1. tetragonal Cu₂(NH₃)₄SO₄ (space group P4̄2₁c), element: O, hole: whole: HSE06, with a whole hole first inflection point of the O K-edge (HSE06) 535.1 eV, photon energy of the first O K-edge NEXAFS peak at the HSE06 level 536.1 eV, O 1s photoabsorption cross section at the lowest-energy peak (HSE06) 2.255 Mb, energy of the strongest O K-edge peak (HSE06) 536.1 eV